Computed values

- PtRhIrTi in #47, uniaxial strain ∥ [100]: -1.5%: DFT (r2SCAN) density of states within about 0.2 eV of the Fermi level 0.437 states/eV per atom, mean Fermi velocity 5.737 10⁵ m/s, energy relative to the unstrained cell 3.079 meV/atom, uniaxial stress, positive in tension -4.646 GPa
- PdAuY2 in #225, constrained to the Y2RhPd lattice: DFT (PBEsol) density of states within about 0.2 eV of the Fermi level 0.714 states/eV per atom, mean Fermi velocity 5.154 10⁵ m/s, Drude plasma energy (mean over directions) 6.249 eV, resistivity times mean free path, ρλ (mean over directions) 8.370 10⁻¹⁶ Ω m²